Crystal; Symmetry; Case; Theory; Result; measured
double perovskite Sr2YbRuO6; -; -; DFT (r2SCAN); "theoretical density 6.76 g/cm^3; energy above the convex hull of competing phases -37 meV atom⁻¹; cohesive energy 5.54 eV atom⁻¹"; -
YCu3O3; P2/c; -; DFT (r2SCAN); "theoretical density 5.75 g/cm^3; energy above the convex hull of competing phases 56 meV atom⁻¹; cohesive energy 5.13 eV atom⁻¹"; -
Zn3Be3Se4S2; P1; -; DFT (r2SCAN); "theoretical density 4.45 g/cm^3; energy above the convex hull of competing phases 47 meV atom⁻¹; cohesive energy 3.59 eV atom⁻¹"; -
BaY2SnSe6; Pnnm; -; DFT (r2SCAN); "theoretical density 5.69 g/cm^3; energy above the convex hull of competing phases 36 meV atom⁻¹; cohesive energy 4.58 eV atom⁻¹"; -
CuO (cupric oxide); P4_2/m; -; r2SCAN+U; theoretical density 6.58 g/cm^3; CuO (C2/c): density = 6.4 g/cm³ (293 to 298 K)
CoNi3; P6_3/mmc; -; DFT (PBEsol); "theoretical density 9.37 g/cm^3; D(E_F) 1.67 per eV per atom"; -
BiMo2O7(O3); P2_1/m; -; r2SCAN+rVV10; "theoretical density 5.10 g/cm^3; energy above the convex hull of competing phases 133 meV atom⁻¹; cohesive energy 4.79 eV atom⁻¹"; -
Ga2TaSe5; P1; -; r2SCAN+rVV10; "theoretical density 6.19 g/cm^3; energy above the convex hull of competing phases 71 meV atom⁻¹; cohesive energy 4.20 eV atom⁻¹; D(E_F) 0.15 per eV per atom"; -
Pb2Ni3O9; I23; -; DFT (r2SCAN); "theoretical density 7.51 g/cm^3; energy above the convex hull of competing phases 95 meV atom⁻¹; cohesive energy 4.12 eV atom⁻¹; D(E_F) 0.45 per eV per atom"; -
RhTi4N3; I4mm; -; DFT (r2SCAN); "theoretical density 6.38 g/cm^3; energy above the convex hull of competing phases 85 meV atom⁻¹; cohesive energy 6.41 eV atom⁻¹; D(E_F) 0.48 per eV per atom"; -
NiIn2Sb3; Cmc21; -; r2SCAN+rVV10; "theoretical density 6.18 g/cm^3; energy above the convex hull of competing phases 56 meV atom⁻¹; cohesive energy 3.27 eV atom⁻¹; D(E_F) 0.21 per eV per atom"; -
Y2C3Sb; Pc; -; r2SCAN+rVV10; "theoretical density 5.15 g/cm^3; energy above the convex hull of competing phases 80 meV atom⁻¹; cohesive energy 6.37 eV atom⁻¹; D(E_F) 0.23 per eV per atom"; -
Zr3TiN5; Cm; -; DFT (r2SCAN); "theoretical density 5.76 g/cm^3; energy above the convex hull of competing phases 47 meV atom⁻¹; cohesive energy 6.87 eV atom⁻¹; D(E_F) 0.25 per eV per atom"; -
NbMnC2; R-3m; -; DFT (r2SCAN); "theoretical density 7.15 g/cm^3; energy above the convex hull of competing phases 177 meV atom⁻¹; cohesive energy 6.39 eV atom⁻¹; D(E_F) 0.35 per eV per atom"; -
Hf2SeBr2; P6_3/mmc; -; r2SCAN+D4; "theoretical density 8.74 g/cm^3; energy above the convex hull of competing phases 25 meV atom⁻¹; D(E_F) 0.04 per eV per atom"; -
ZnB4Sb3; P1; -; r2SCAN+rVV10; "theoretical density 5.48 g/cm^3; energy above the convex hull of competing phases 78 meV atom⁻¹; cohesive energy 4.35 eV atom⁻¹; D(E_F) 0.12 per eV per atom"; -
RbKAuBi; P2_1/m; -; r2SCAN+rVV10; "theoretical density 6.09 g/cm^3; energy above the convex hull of competing phases -5 meV atom⁻¹; cohesive energy 2.50 eV atom⁻¹"; -
ThFe2AlC; Cmcm; -; DFT (r2SCAN); "theoretical density 8.17 g/cm^3; energy above the convex hull of competing phases 89 meV atom⁻¹; cohesive energy 5.52 eV atom⁻¹; D(E_F) 0.39 per eV per atom"; -
K2MoO3(O2); P1; no spin; r2SCAN+rVV10; "theoretical density 3.30 g/cm^3; cohesive energy 4.66 eV atom⁻¹"; -
Ta5Ge; P2/m; -; DFT (r2SCAN); "theoretical density 15.40 g/cm^3; energy above the convex hull of competing phases 73 meV atom⁻¹; cohesive energy 7.43 eV atom⁻¹; D(E_F) 0.74 per eV per atom"; -
Ga3AlO6; Pna21; -; DFT (r2SCAN); "theoretical density 5.61 g/cm^3; energy above the convex hull of competing phases 15 meV atom⁻¹; cohesive energy 5.29 eV atom⁻¹"; -
LaTi3O6; C2/m; -; r2SCAN+U; "theoretical density 4.63 g/cm^3; energy above the convex hull of competing phases 74 meV atom⁻¹"; -
FeTa2Te6; C2/m; -; r2SCAN+rVV10; "theoretical density 8.08 g/cm^3; energy above the convex hull of competing phases 17 meV atom⁻¹; D(E_F) 0.24 per eV per atom"; -
Mn3SnN antiperovskite; -; -; DFT (r2SCAN); "theoretical density 7.24 g/cm^3; cohesive energy 3.88 eV atom⁻¹; D(E_F) 0.317 per eV per atom"; -
Co2MnWO6; R3; -; r2SCAN+U; "theoretical density 6.86 g/cm^3; energy above the convex hull of competing phases 43 meV atom⁻¹"; -
CuNiO2; C2/m; -; r2SCAN+U; "theoretical density 6.65 g/cm^3; energy above the convex hull of competing phases 31 meV atom⁻¹"; -
BaCuFeO3; P2/c; -; r2SCAN+U; theoretical density 5.60 g/cm^3; -
Pt8ReO4(PO4)(SO4)6; P-4; -; DFT (r2SCAN); "theoretical density 6.16 g/cm^3; energy above the convex hull of competing phases 37 meV atom⁻¹; cohesive energy 4.50 eV atom⁻¹"; -
FeSn2Ge; P4_2/mnm; -; DFT (r2SCAN); "theoretical density 7.22 g/cm^3; energy above the convex hull of competing phases 280 meV atom⁻¹; cohesive energy 3.51 eV atom⁻¹; D(E_F) 0.33 per eV per atom"; -
BaMn2SbP; I4mm; -; DFT (r2SCAN); "theoretical density 5.41 g/cm^3; energy above the convex hull of competing phases 29 meV atom⁻¹; cohesive energy 3.76 eV atom⁻¹"; -
Rh2ZrS5; P-3m1; -; r2SCAN+rVV10; "theoretical density 4.63 g/cm^3; energy above the convex hull of competing phases 176 meV atom⁻¹; cohesive energy 5.03 eV atom⁻¹"; -
MgPt; P2_13; -; DFT (r2SCAN); "theoretical density 11.36 g/cm^3; energy above the convex hull of competing phases 162 meV atom⁻¹; cohesive energy 4.45 eV atom⁻¹; D(E_F) 0.38 per eV per atom"; -